diamond-cubic Ge (Fd-3m), In on Ge's site next to a vacancy of Ge, at the measured lattice, charge 0, spin 1/2, about C2h symmetry, nucleus: Ge with 4 Ge at 2.45 to 2.46 Å, 8.22 Å from the atom with the most spin, mean of 2 alike by HSE06 hybrid DFT (remark: probably depends on the cell's size; sensitive to the k-mesh; the isotropic part lacks core polarization) => principal HFCC A(⁷³Ge), smallest in magnitude -6.46 MHz, principal HFCC A(⁷³Ge), intermediate in magnitude -6.48 MHz, germanium-73 hyperfine interaction along the principal axis of strongest coupling -7.03 MHz